[r2SCAN] InGaZnO4 (amorphous), Ga atom (bonded to 4 O; 3.60 Å from the defect) at an O vacancy (charge +2; the missing O was bonded to 1 Ga and 2 Zn; nearest metals Zn at 2.3 Å, Zn at 3.0 Å, Ga at 3.4 Å, Zn at 3.5 Å and Ga at 3.6 Å) (remark: not checked against measurements; a learned potential made the glass; includes a lasting rearrangement of the glass; without the cell's charged background, about 0.2 eV higher per unit of positive charge; with the core hole its sign may differ): initial-state chemical shift of the Ga 1s binding energy from its mean in the defect-free film = -0.13 eV, change in the atom's initial-state Ga 1s binding energy on introducing the defect = -0.38 eV